DFT results

V_Ga near the Al2SiO5/GaN(0001) interface, 1.5 Å inside GaN from its N-polar (000-1) interface with Al2SiO5 (interface 2), bonded to 4 N by hybrid DFT (HSE06) (remark: one site in one model; the defect moves or rebonds away from this site; includes a wider rearrangement of the stack; not converged with the cell's size; this method missed its lab check) → defect level (+3/+2) above EV of a-Al2SiO5 2.32 eV, E_CBM(a-Al2SiO5) − ε(+3/+2) 3.40 eV